According to rev-vdW-DF2, the reaction Si(CH3)(OCH(CH2N(CH3)2)(CH3))* → SiOCH(CH2N(CH3)2)(CH3)* + CH3* on Ni(111) (remark: this method missed its lab check) has an activation barrier from the adsorbed reactant of 1.00 eV. According to rev-vdW-DF2, loss of one H atom from adsorbed CHNH2 to the surface, forming CHNH* and H*, on Al-terminated Al3Ta(110) (remark: this method missed its lab check) has an activation barrier from the adsorbed reactant of 1.37 eV. According to rev-vdW-DF2, the surface reaction CH3CH(CH2)NCH_ads → CH3CH(CH)NCH_ads + H_ads on CoAl(110), Al/Co termination (remark: this method missed its lab check) has an activation barrier from the adsorbed reactant of 0.60 eV. At the optB88-vdW//rev-vdW-DF2 level, the reaction Ti(N(CH3)2)3(Cp)* → Ti(cyclo[CCHCHCHCH])(N(CH3)2)3* + H* on Al-terminated Al3Ti(110) (remark: the same calculation in rev-vdW-DF2 missed its lab check) shows an activation barrier from the adsorbed reactant of 1.18 eV and an energy of the transition state relative to the gas-phase reactant of -0.06 eV. According to RPBE//rev-vdW-DF2, the reaction Al(Me-amd)Cl* → Al(Me-amd)* + Cl* on Al-terminated θ-CuAl2(001) (Me-amd: N,N'-dimethylacetamidinate) has an activation barrier from the adsorbed reactant of 0.88 eV. According to rev-vdW-DF2, the reaction Ir(C2H4)(Cp)* → Ir(Cp)* + C2H4* on Ir(211) (remark: this method missed its lab check) has an activation barrier from the adsorbed reactant of 0.35 eV. At the RPBE//rev-vdW-DF2 level, RhHCl2* dissociation to RhCl2* + H* at the (111) surface of rhodium shows an activation barrier from the adsorbed reactant of 0.02 eV. According to RPBE//rev-vdW-DF2, the reaction chain-C6* → 2 CCC* on Ru/Si-terminated CsCl-type RuSi(110) (chain-C6: a chain of bare carbon atoms) has an activation barrier from the adsorbed reactant of 1.87 eV. According to rev-vdW-DF2, the reaction Ru(PhEt)(chd)* → Ru(PhEt)* + chd* on Ru(10-15) (PhEt: ethylbenzene, chd: 1,3-cyclohexadiene) (remark: this method missed its lab check; a bond is so stretched that an adsorbate may be little more than its pieces) has an activation barrier from the adsorbed reactant of 0.53 eV. According to optB88-vdW//rev-vdW-DF2, the reaction COOH* → CO2* + H* on W(110) (remark: the same calculation in rev-vdW-DF2 missed its lab check) has an activation barrier from the adsorbed reactant of 0.76 eV. At the optB88-vdW//rev-vdW-DF2 level, CHNH* → CH* + NH* on Mo(110) (remark: the same calculation in rev-vdW-DF2 missed its lab check) shows an activation barrier from the adsorbed reactant of 0.64 eV. According to RPBE//rev-vdW-DF2, CCHCHCHCO* dissociation to CCHCCHCO* + H* at the (0001) surface of cobalt has an activation barrier from the adsorbed reactant of 0.72 eV. At the optB88-vdW//rev-vdW-DF2 level, the surface reaction CH3C(CH2)NCCH_ads → CH3C(CH)NCCH_ads + H_ads on CoSi(100), Co/Si termination (remark: the same calculation in rev-vdW-DF2 missed its lab check) shows an activation barrier from the adsorbed reactant of 0.78 eV. According to optB88-vdW//rev-vdW-DF2, the reaction NH2* → NH* + H* on N/Ti-terminated TiN(100) (remark: the same calculation in rev-vdW-DF2 missed its lab check) has an activation barrier from the adsorbed reactant of 1.65 eV. According to r2SCAN+rVV10//rev-vdW-DF2, the reaction CHCHCHC* → CHCHC* + CH* on Si-terminated Mo3Si(110) (remark: the same calculation in rev-vdW-DF2 missed its lab check) has an activation barrier from the adsorbed reactant of 1.43 eV. At the r2SCAN+rVV10//rev-vdW-DF2 level, loss of one H atom from adsorbed CNH2 to the surface, forming CNH* and H*, on Si-terminated NiSi2(111) (remark: the same calculation in rev-vdW-DF2 missed its lab check) shows an activation barrier from the adsorbed reactant of 0.74 eV. According to optB88-vdW//rev-vdW-DF2, the dissociation of adsorbed SiCl3OH into adsorbed SiCl3 and OH on the Si-terminated Mo5Si3(110) surface (remark: the same calculation in rev-vdW-DF2 missed its lab check; the saddle is mainly another motion than the bond's breaking) has an activation barrier from the adsorbed reactant of 0.75 eV and an energy of the transition state relative to the gas-phase reactant of 0.15 eV. According to optB88-vdW//rev-vdW-DF2, HCHO* → HCO* + H* on the Mo/Si-terminated (110) surface of tetragonal MoSi2 (remark: the same calculation in rev-vdW-DF2 missed its lab check) has an activation barrier from the adsorbed reactant of 0.58 eV and an energy of the transition state relative to the gas-phase reactant of -1.32 eV. According to r2SCAN+rVV10//rev-vdW-DF2, the reaction CH3CH2C(a) → CH3CHC(a) + H(a) on δ-Ni2Si(100), Ni termination, b < a < c axis convention (remark: the same calculation in rev-vdW-DF2 missed its lab check) has an activation barrier from the adsorbed reactant of 0.40 eV. According to optB88-vdW//rev-vdW-DF2, the reaction SiIN(C(CH3)(NCH3))(CH3)* → Me-amd* + SiI* on Si-terminated MnP-type RhSi(011) (axes b < a < c) (Me-amd: N,N'-dimethylacetamidinate) (remark: the same calculation in rev-vdW-DF2 missed its lab check) has an activation barrier from the adsorbed reactant of 0.64 eV. According to optB88-vdW//rev-vdW-DF2, the reaction SiCl* → Cl* + Si* on Si-terminated ZrSi2(021) (axes c < a < b) (remark: the same calculation in rev-vdW-DF2 missed its lab check) has an activation barrier from the adsorbed reactant of 0.59 eV. According to optB88-vdW//rev-vdW-DF2, the reaction TaCl4* → TaCl3* + Cl* on N-terminated ε-TaN(10-11) (remark: the same calculation in rev-vdW-DF2 missed its lab check) has an activation barrier from the adsorbed reactant of 0.19 eV. According to r2SCAN+rVV10//rev-vdW-DF2, the reaction CH2C(O)CH2O* → CH2C(O)CHO* + H* on Cu(111) (remark: the same calculation in rev-vdW-DF2 missed its lab check) has an activation barrier from the adsorbed reactant of 1.08 eV. According to r2SCAN+rVV10//rev-vdW-DF2, loss of one H atom from adsorbed CH3CH(CH3)CH(CH3)CH3 to the surface, forming CH3CH(CH3)C(CH3)CH3* and H*, on Al-terminated RuAl(100) (remark: the same calculation in rev-vdW-DF2 missed its lab check) has an activation barrier from the adsorbed reactant of 1.78 eV and an energy of the transition state relative to the gas-phase reactant of 1.26 eV.